Simulation summary

When a knocked-on nitrogen atom in boron nitride (BN) in F-43m (bonded to 4 B, 184-atom cell at 0 K, kicked along [-0.2 -1 -0.57], 29° from pointing at a bonded neighbour, on a line that passes 0.8 Å from the B atom 1.4 Å ahead) is calculated with r²SCAN molecular dynamics (remark: not checked against measurements; from the kinematics of one head-on collision with a free atom), the E<sub>min</sub> of Xe ions to transfer E<sub>d</sub> (any surviving defect) is 98.2 eV and the minimum incident electron energy to transfer the threshold displacement energy (any surviving defect) is 185 keV. When a knocked-on antimony atom in gallium antimonide (GaSb) in F-43m (bonded to 4 Ga, 144-atom cell at 0 K, kicked along [-0.08 -1 -0.75], 33° from pointing at a bonded neighbour, on a line that passes 0.7 Å from the Sb atom 4.3 Å ahead) is calculated with r²SCAN molecular dynamics (remark: not checked against measurements; from the kinematics of one head-on collision with a free atom), the E<sub>min</sub> of Xe ions to transfer E<sub>d</sub> (any surviving defect) is 16.4 eV and the minimum incident electron energy to transfer the threshold displacement energy (any surviving defect) is 580 keV.